## NiPdPtMo in P4mm, No. 99
DFT-PBEsol results
DOS within ~0.4 eV of EF: 0.904 states/eV per atom

## Cu3CoTi4 in P4mm, No. 99
r2SCAN+SOC results
DOS within ~0.4 eV of EF: 0.854 states/eV per atom

## AgAu9Mn2 in P4/mmm, No. 123
SOGGA results
remark: not the ground state
DOS within ~0.4 eV of EF: 0.462 states/eV per atom
spin polarization P close to the Fermi level: -36.42 %
largest atomic spin magnetic moment: 4.127 μ_B

## 9R-RuBaO3, F incorporated on the O sublattice (FO) (site 2 of 2), 1 in 18
hybrid DFT (HSE06) results
remark: doubtful: the cells may differ in a second way, such as a distortion that only some of them made, so their differences needn't come from the stated change
DOS within ~0.4 eV of EF: 0.221 states/eV per atom

## Rh2Sr in P63/mmc, No. 194
DFT (r2SCAN) results
DOS within ~0.4 eV of EF: 0.932 states/eV per atom

## Nb3TiC2As2 in P3m1, No. 156
DFT-PBEsol results
DOS within ~0.4 eV of EF: 0.311 states/eV per atom

## W6NbTaS12Se4 in Imm2, No. 44
rVV10 results
DOS within ~0.4 eV of EF: 0.224 states/eV per atom
enthalpy of mixing ΔH_mix from the P-6m2 end members NbW3S6Se2 and TaW3S6Se2: -0.232 meV atom⁻¹

## Sn4S5Te3 in P3m1, No. 156
r2SCAN+D3(BJ)+SOC results
DOS within ~0.4 eV of EF: 0.253 states/eV per atom